DFT results

At the PBE0 level, B1 Hg2 Li1 Se4 [I-4, No. 82] (+3% biaxial strain parallel to (001)) shows a lowest optical phonon frequency at Γ (imaginary shown as negative) of 31.88 1/cm.
According to GW (G0W0@HSE06), CdCN2 (cadmium cyanamide) [R-3m, No. 166] has a calculated bandgap of 4.2 eV.